Calculated properties

Compound; Symmetry; Theory; Remark; Result
tetragonal TaNb2VO10; P-4, No. 81; DFT (PBE); doubtful: it includes the strain energy of another functional's geometry; ΔHf -2.58 eV per atom
monoclinic Al4P2AsSb; Cm, No. 8; GFN1-xTB (tight binding); -; volume 22.1 Å³ per atom